Crystal, Symmetry, Method, ε1 at 633 nm, ε2 at 633 nm
Ba2LaRh9, "R-3m, #166", r²SCAN, -6.4, 24
V2Ni9Pt, "P4/mmm, #123", r²SCAN, -12, 42
Hf3NbZn2, P4/mmm, r²SCAN, 4.1, 19
Ca8As5S, "I-4, #82", r²SCAN+rVV10, 7.6, 0.19
GaAl2, "Pnma, #62", r²SCAN, -61, 27
Y4Ni2Ag5, P2/m, r²SCAN, -6.6, 16
Sc6Ge2As3Te, "C2/m, #12", r²SCAN, 6.3, 12
In2Ga2Ge, P4/mbm, r²SCAN, -38, 25
Cu6MgS6, "R-3m, #166", r²SCAN, 5.1, 1.6
Ti2CoIr2AuAl2, "P-4m2, #115", r²SCAN, 7.3, 17
Ni3Te2, "R32, #155", r²SCAN, -6.3, 16
Y2HfAg, "P4/mmm, #123", r²SCAN, -8.4, 19
CaNiGa2, "Cmcm, #63", r²SCAN, -4.6, 12
CaIr2Ga2, "P4/nmm, #129", r²SCAN, -2.9, 23
CuMnS2, "P-4m2, #115", r²SCAN, 2.5, 0.55
Ca3Ni4Zn2, C2/m, r²SCAN, -5.2, 14
Er2Au, "Pnma, #62", r²SCAN, -0.65, 20
NbNi9As2, "P4/mmm, #123", r²SCAN, -2.8, 26
La2TaRh3Ge4, "P-4m2, #115", r²SCAN, -0.46, 16
Sc2Ni6Si, "C2/m, #12", r²SCAN, -5.6, 21
LaPd6Te2, "I4mm, #107", r²SCAN, -0.86, 16
Sr3Cu4Zn4, C2/m, r²SCAN, -14, 10
BaMg4Sn3, P4/mmm, r²SCAN, 22, 19
TiNiP, P21/m, r²SCAN, 7.8, 23
MoB2 (molybdenum diboride), "P63/mmc, #194", r²SCAN, -3.6, 15
Ta3ZnC2, "P63/mmc, #194", r²SCAN, 5.5, 30
CaLa3Si8, "P-4m2, #115", r²SCAN, -3.6, 19
Mg14GaBi, "P-6m2, #187", r²SCAN, -33, 19
VNiPt4, "Cmmm, #65", r²SCAN, -16, 45
CrAg8, I4/mmm, r²SCAN, -16, 7.1
Ir3ZnGa2, P4/mmm, r²SCAN, 2.5, 15
V4AuGaC2, "P-6m2, #187", r²SCAN, 0.17, 27